Computed values

## GaB3N3P (space group Amm2)
AM05 results
computed VBM–CBM gap: 0.00 eV

## Ag1 Cu2 Pb1 Se4 (space group I-42m, tetragonal)
SCAN+rVV10 results
remark: doubtful: it includes the strain energy of another functional's geometry
enthalpy of formation: -0.17 eV per atom

## Mg2 S1 Te3 Zn2 (space group R3m, rhombohedral)
HSE06 results
lattice parameter along the a axis: 4.317 Å
c lattice constant: 42.77 Å
calculated density: 4.287 g/cm3
mean distance to the closest neighbouring atom: 2.594 Å

## CrCo3 (space group I4/mmm)
PBEsol+DMFT results
largest paramagnetic-state d-shell local moment at long times: 0.472 μ_B
largest instantaneous d-electron local moment: 2.063 μ_B
quasiparticle mass enhancement factor m*/m_b: 1.641